Computed values

| crystal | symmetry | system | method | remark | result |
|---|---|---|---|---|---|
| IrRu₂YB | P4/mmm | - | DFT (r2SCAN) | - | field gradient Vzz (Ir) -24.5 ×10²¹ V/m²; field gradient's asymmetry (Ir) 0.00; quadrupole coupling size (Ir) 483 MHz; highest NQR line (Ir) 242 MHz; field gradient Vzz (B) -0.13 ×10²¹ V/m² |
| HgCsIBr₂ | P2₁/m | - | r²SCAN+rVV10 | - | quadrupole coupling size (Hg) 436 MHz; highest NQR line (Hg) 226 MHz |
| Cu₃Rb₂Br₈ | P1̄ | - | hybrid DFT (HSE06) | - | sizes of the largest moments within atomic spheres (Cu) 0.58 μB; sizes of the largest moments within atomic spheres (Br) 0.15 μB |
| InScSe₂ | R3̄m | electrons as charge carriers | HSE06 + spin-orbit coupling | - | Seebeck coefficient at 300 K (doping 1e+19 per cm³) -375 μV/K; Seebeck coefficient at 300 K (doping 1e+20 per cm³) -187 μV/K |
| Ca2Au6In | P-3m1 | 197Au Mössbauer spectrum | DFT (r2SCAN) | - | quadrupole splitting (Au) -0.95 mm/s; field gradient Vzz (Au) -8.96 ×10²¹ V/m²; field gradient's asymmetry (Au) 0.06 |
| In3GaSn | P21/m | - | DFT (r2SCAN) | - | energy above hull 87 meV/atom |
| Au3NbTe4 | P-43m | - | HSE06 + spin-orbit coupling | - | undoped Seebeck coefficient (900 K) 599 μV/K |
| NiMnPdS4 | Imma | - | r²SCAN + spin-orbit coupling | - | orbital moments (spins along c, Ni) 0.030 μB; orbital moments (spins along c, Mn) 0.007 μB; orbital moments (spins along c, Pd) 0.002 μB; orbital moments (spins along a, Ni) 0.021 μB; orbital moments (spins along a, Mn) 0.005 μB |
| RuNi₅ | Pmmn | - | r²SCAN + spin-orbit coupling | - | magnetic anisotropy constant 0.040 MJ/m³; magnetic anisotropy energy 0.0028 meV per magnetic atom |
| MgAuGa2 | Cmcm | - | DFT (r2SCAN) | - | quadrupole coupling size (Au) 59.6 MHz; highest NQR line (Au) 29.9 MHz |
| FrMnO₂Cl₃ | Pcca | - | r²SCAN+U+rVV10 | - | largest spin moment within a sphere 3.68 μB; best other order less best altermagnet -0.6 meV per magnetic atom |
| IrCeRa₂O₆ | Fm3̄m | - | DFT (r2SCAN) | - | sizes of spin moments (with spin-orbit coupling, Ir) 0.09 μB; net spin moment (with spin-orbit coupling) 0.21 μB per formula unit |
| orthorhombic TiLa₂O₅ | - | Nb-on-Ti substitution | hybrid DFT (HSE06) | - | transition level below conduction band (0/-1) 0.58 eV |
| YCeNa₂F₈ | I4̄m2 | - | r²SCAN+U shifted to the HSE06 gap | - | refractive index at long wavelengths 1.45; electronic permittivity 2.10; refractive index at 589 nm 1.45; birefringence at long wavelengths 0.010; birefringence at 589 nm 0.011; Abbe number 110 |
| SnBiSbO₆ | P3̄1c | Nb-on-Sn substitution, in the growth regime where the defect forms most readily | r²SCAN with HSE06 band edges | - | formation energy with Fermi level at valence band top (charge +1) -1.54 eV; formation energy with Fermi level at valence band top (charge 0) 1.02 eV; formation energy with Fermi level at valence band top (charge -1) 4.27 eV |
| tetragonal FeMnAs | P4/nmm | neutral vacancy on the Fe sublattice, in the iron-rich limit | DFT (r2SCAN) | - | defect formation energy 0.1 eV |
| SnZnAg₂S₄ | I4̄ | Mn-on-Sn substitution, in the growth regime where the defect forms most readily | r²SCAN with HSE06 band edges | further charges may be stable | formation energy with Fermi level at valence band top (charge +1) 0.56 eV; formation energy with Fermi level at valence band top (charge 0) 0.93 eV |
| CuNb3O8 | P21/c | W on Nb's site, site 4e at 0.25 0.75 0.42, in the growth that favours it most | r²SCAN with HSE06 band edges | further charges may be stable | formation energy with Fermi level in mid gap 0.86 eV |
| Co₂La₂Ge₂N | C2/m | - | r²SCAN + spin-orbit coupling | - | orbital moments (spins along [−0.01 0 1], Co) 0.051 μB; orbital moments (spins along [−0.01 0 1], N) 0.002 μB |
| LiNbO3-type SnZnO₃ | R3c | Al-on-Zn substitution, in the growth regime where the defect forms most readily | r²SCAN with HSE06 band edges | further charges may be stable | formation energy with Fermi level at valence band top (charge 0) 0.55 eV |
| Au₆SrBa₂ | P6/mmm | - | DFT (r2SCAN) | - | field gradient Vzz (Au) 26.8 ×10²¹ V/m²; field gradient's asymmetry (Au) 0.12; quadrupole coupling size (Au) 355 MHz; highest NQR line (Au) 178 MHz |
| GaFeTi₂ | P4/mmm | - | r²SCAN + spin-orbit coupling | - | orbital moments (spins along c, Ti) -0.014 μB; orbital moments (spins along c, Fe) 0.029 μB; orbital moments (spins along a, Fe) 0.032 μB |
| Mn₃Ba₃N₅ | P1̄ | - | DFT (r2SCAN) | - | Neel temperature 289 K; slowest magnon speed 15 km/s |
| IrNiLa₂O₆ | P1̄ | - | r²SCAN+U | - | sizes of spin moments (with spin-orbit coupling, Ir) 0.15 μB |